Calculated properties

r2SCAN+rVV10 run on Si(100)-(2×1):H with one H bonded to each Si of every dimer, band of the Hf-N stretch of N bonded to two C and Hf (mixed with the rock of CH3 bonded to C; 3 modes per cell) at the reacting site after the step Si-H* + Hf(NEtMe)4 → Si-Hf(NEtMe)3* + HNEtMe, cell area 1.2 nm² (remark: not checked against measurements; the product may have lower forms) finished: IR intensity per cell with the field normal to the surface = 2.8 km/mol
rev-vdW-DF2 run on pristine Mo(110) slab, band of the rock of CH3 bonded to three Mo (mixed with the torsion of CH3 bonded to three Mo; the lower in wavenumber of 2 such; one mode per cell) at the reacting site after the step AlMe2(OiPr) → AlMe(OiPr)* + Me*, cell area 1.1 nm² (remark: not checked against measurements; the product may have lower forms) finished: IR intensity per cell with the field normal to the surface = 0.0 km/mol
DFT (PBEsol) run on amorphous SiO2 with a surface OH density of 4.1 nm⁻², band of the bend of OH bonded to Si (mixed with the Si-O stretch of OH bonded to Si; motion of the slab's own bonds; one mode per cell) at the reacting site after the step O-H* + O-Ru(EtCp)* → (O)2Ru* + EtCpH (earlier: Ru(EtCp)(dmpd) binds at O-H and loses dmpd as Hdmpd; dmpd = 2,4-dimethylpentadienyl), cell area 1.5 nm² (remark: not checked against measurements; one small patch, and a learned potential made the glass; the product may have lower forms) finished: IR intensity per cell with the field normal to the surface = 110 km/mol
DFT (PBEsol) run on amorphous InGaZnO4 with a surface OH density of 6.9 nm⁻², band of the Ga-O stretch of OH bonded to Ga (mixed with the bend of OH bonded to two Zn; the lower in wavenumber of 2 such; 2 modes per cell) at the reacting site before the step O-H* + WF6 → O-WF5* + HF, cell area 1.2 nm² (remark: not checked against measurements; one small patch, and a learned potential made the glass) finished: IR intensity per cell with the field normal to the surface = 31 km/mol
DFT (PBEsol) run on AlN(10-10) surface with each top-layer Al capped by one OH and each top-layer N by one H, band of the C-H stretch of CH3 bonded to N (mixed with the antisymmetric C-H stretch of CH3 bonded to N; the 2nd highest in wavenumber of 3 such; one mode per cell) at the reacting site after the step O-H* + Hf(NMe2)4 → O-Hf(NMe2)3* + HNMe2, cell area 0.9 nm² (remark: not checked against measurements; the product may have lower forms; rough, from few k-points) finished: I_IR per cell (in-plane, x + y) = 5.3 km/mol
DFT (PBEsol) run on hydroxylated α-Al2O3(0001), with 15.3 bridging OH per nm², band of the symmetric Al-O stretch of OH bonded to two Al (one mode per cell) at the reacting site after the step O-H* + (O)2HfCl2* → (O)3HfCl* + HCl (earlier: HfCl4 binds at O-H and loses Cl as HCl, then the grafted group loses Cl as HCl to another O-H), 1.4 nm² cell (remark: not checked against measurements; the product may have lower forms; less sure, as it couples to atoms that were held) finished: IR intensity per cell with the field normal to the surface = 9.2 km/mol
r2SCAN+rVV10 run on β-Si3N4(0001) surface terminated with 6.0 NH2 and 6.0 NH per nm², band of the antisymmetric C-H stretch of CH3 bonded to N (the higher in wavenumber of 2 such; 2 modes per cell) at the reacting site before the step N-Hf(NH2)(NMe2)2* + NH3 → N-Hf(NH2)2(NMe2)* + HNMe2 (earlier: Hf(NMe2)4 binds at N-H and loses NMe2 as HNMe2, then NH3 replaces the grafted group's NMe2 with NH2, releasing HNMe2), cell area 1.5 nm² (remark: not checked against measurements) finished: IR intensity per cell with the field normal to the surface = 5.8 km/mol
r2SCAN+rVV10 run on Ru(0001) with a (2×2) O adlayer at quarter-monolayer coverage in hcp hollows, band of the symmetric Ru-C stretch of CH3 bonded to three Ru (one mode per cell) at the reacting site after the step AlMe3 → AlMe2* + Me*, cell area 1.0 nm² (remark: not checked against measurements; the product may have lower forms) finished: IR intensity per cell with the field normal to the surface = 0.5 km/mol